Computed values

compound & symmetry & theory & result \\
\hline
Sr4RhAg3 & Pmm2 & r²SCAN & calculated electronic band gap 0.00 eV \\
Y3Co7Cu2 intermetallic & #166 & r2SCAN with spin–orbit coupling & MAE/V 0.94 MJ/m³; magnetic anisotropy energy (MAE) 0.15 meV per magnetic atom; anisotropy field Ba 4.1 T; magnetic hardness parameter κ 1.88; theoretical maximum energy product 66 kJ/m³; spin magnetisation 0.58 T \\
CrCoNi2 intermetallic & #119 & r²SCAN & E_form 0.10 eV per atom \\
La2CoAl8 intermetallic & #123 & r²SCAN & average imaginary part of the interband relative permittivity (800–2500 nm) 27 \\